Calculated properties

According to PBEsol on HSE06 geometries, a Mn substitutional on Ga in Ga1 N1 (charge -1, spin 5/2, about C3v symmetry, nucleus: Ga with 4 N at 1.91 to 1.97 Å, 3.18 Å from the atom with the most spin, mean of 3 alike) has a ⁶⁹Ga nuclear quadrupole coupling eQV_zz/h of -11.4 MHz and a Voronoi spin population of the atom of 0.011 electrons.